| formula | space group | method | remark | electron effective mass m* [m0] |
|---|---|---|---|---|
| Ga3BP4 | Cm | GAM | doubtful | 0.35 |
| Cu2ZnGeSeS3 | Cm, No. 8 | HSE06 | - | 0.18 |
| Sc5Y3N8 | P4mm | r²SCAN | - | 0.24 |
| BaPdTe | F-43m, No. 216 | MS1 | - | 0.10 |
| Sn2SiN4 | P21/m, No. 11 | LDA | - | 0.26 |
| CuAlW2O8 | C2/c, No. 15 | PBEsol | - | 1.51 |
| BaCaZnAs2 | Cmc21, No. 36 | AK13 | - | 0.39 |
| CuGa2AsS2 | I-4m2 | rSCAN | - | 0.10 |